Calculated properties

HSE06-D3(BJ)//r2SCAN+rVV10 gives the reaction Mg* + Ga(CH3)3(g) → [1 Ga in Mg's place, with 1 CH3 adsorbed]* + Mg(CH3)2(g) at a top Mg atom (originally bonded to 5 O) on MgO (100) surface, no adsorbates (1.41 nm² surface cell) (remark: not checked against measurements) a reaction energy of the conversion of 2.85 eV.

RPBE//r2SCAN+rVV10 gives the reaction Y* + BCl3(g) → [1 B in Y's place]* + YCl3(g) at a top Y atom (originally bonded to 5 O) on adsorbate-free Y2O3(111) (bixbyite) (1.94 nm² surface cell) (remark: not checked against measurements) a reaction energy of the conversion of 0.38 eV.

HSE06-D3(BJ)//r2SCAN+rVV10 predicts that the reaction Zn* + Al(C2H5)3(g) → [1 Al in Zn's place, with 1 C2H5 adsorbed]* + Zn(C2H5)2(g) at a top Zn atom (originally bonded to 3 O) on bare (10-10) face of hexagonal wurtzite ZnO (1.34 nm² surface cell) (remark: not checked against measurements) has a reaction energy of the conversion of -2.86 eV.

r2SCAN+rVV10 predicts that the reaction Sn* + ZrCl4(g) → [1 Zr in Sn's place]* + SnCl4(g) at a top Sn atom (originally bonded to 5 O) on (110)-oriented rutile SnO2 with a bare surface (1.29 nm² surface cell) (remark: not checked against measurements; sensitive to the slab's thickness) has a reaction energy of the conversion of -0.88 eV.

HSE06-D3(BJ)//r2SCAN+rVV10 gives the reaction In* + ZrCl4(g) → [1 Zr in In's place, with 1 Cl adsorbed]* + InCl3(g) at a top In atom (originally bonded to 5 O) on adsorbate-free In2O3(111) (bixbyite) (1.78 nm² surface cell) (remark: not checked against measurements) a reaction energy of the conversion of -2.31 eV.

rev-vdW-DF2//r2SCAN+rVV10 gives the reaction Hf* + WF6(g) → [1 W in Hf's place, with 2 F adsorbed]* + HfF4(g) at a top Hf atom (originally bonded to 5 O) on clean amorphous HfO2 surface (1.19 nm² surface cell) (remark: not checked against measurements; one patch of a glass that a learned potential made) a reaction energy of the conversion of -2.58 eV.

r2SCAN+rVV10 predicts that the reaction Zr* + SnCl4(g) → [1 Sn in Zr's place]* + ZrCl4(g) at a top Zr atom (originally bonded to 6 O) on unmodified (-111) face of monoclinic-phase ZrO2 (1.33 nm² surface cell) (remark: not checked against measurements) has a reaction energy of the conversion of 1.74 eV.

r2SCAN+rVV10 predicts that the reaction La* + WF6(g) → [1 W in La's place, with 3 F adsorbed]* + LaF3(g) at a top La atom (originally bonded to 6 O) on hexagonal La2O3(0001) with no adsorbed species (1.20 nm² surface cell) (remark: not checked against measurements) has a reaction energy of the conversion of -3.74 eV.

RPBE//r2SCAN+rVV10 predicts that the reaction Ga* + BCl3(g) → [1 B in Ga's place]* + GaCl3(g) at a top Ga atom (originally bonded to 3 O) on bare β-Ga2O3(010) (1.37 nm² cell) (remark: not checked against measurements; the surface is metastable, as it has a lower form) has a reaction energy of the conversion of -2.58 eV.

rev-vdW-DF2//r2SCAN+rVV10 predicts that the reaction Ti* + 2 Ga(CH3)3(g) → [2 Ga in Ti's place, with 2 CH3 adsorbed]* + Ti(CH3)4(g) at a top Ti atom (originally bonded to 5 O) on (110)-oriented rutile TiO2 with a bare surface (1.15 nm² surface cell) (remark: not checked against measurements; a state may be metastable; sensitive to the slab's thickness; the new atom lies far from the old one's site) has a reaction energy of the conversion of 2.05 eV.

r2SCAN+rVV10 predicts that the reaction Mn* + BCl3(g) → [1 B in Mn's place, with 1 Cl adsorbed]* + MnCl2(g) at a top Mn atom (originally bonded to 5 O) on MnO (100) surface, no adsorbates (1.35 nm² surface cell) (remark: not checked against measurements) has a reaction energy of the conversion of -1.24 eV.

RPBE//r2SCAN+rVV10 gives the reaction Al* + WCl6(g) → [1 W in Al's place, with 3 Cl adsorbed]* + AlCl3(g) at a top Al atom (originally bonded to 3 O) on clean amorphous Al2O3 surface (1.11 nm² surface cell) (remark: not checked against measurements; one patch of a glass that a learned potential made) a reaction energy of the conversion of -2.26 eV.

RPBE//r2SCAN+rVV10 gives the reaction Ni* + SiCl4(g) → [1 Si in Ni's place, with 2 Cl adsorbed]* + NiCl2(g) at a top Ni atom (originally bonded to 5 O) on bare NiO(100) (1.38 nm² cell) (remark: not checked against measurements) a reaction energy of the conversion of -0.57 eV.

HSE06-D3(BJ)//r2SCAN+rVV10 gives the reaction Ca* + SiCl4(g) → [1 Si in Ca's place, with 2 Cl adsorbed]* + CaCl2(g) at a top Ca atom (originally bonded to 5 O) on CaO (100) surface, no adsorbates (1.37 nm² surface cell) (remark: not checked against measurements) a reaction energy of the conversion of -3.01 eV.

RPBE//r2SCAN+rVV10 predicts that the reaction Cr* + SiCl4(g) → [1 Si in Cr's place, with 1 Cl adsorbed]* + CrCl3(g) at a top Cr atom (originally bonded to 5 O) on bare Cr2O3(01-12) (1.32 nm² cell) (remark: not checked against measurements) has a reaction energy of the conversion of 0.32 eV.

r2SCAN+rVV10 gives the reaction Cu* + NbF5(g) → [1 Nb in Cu's place, with 3 F adsorbed]* + CuF2(g) at a top Cu atom (originally bonded to 3 O) on bare CuO(111) (1.39 nm² cell) (remark: not checked against measurements; r2SCAN+rVV10 distorts this crystal's cell) a reaction energy of the conversion of 0.93 eV.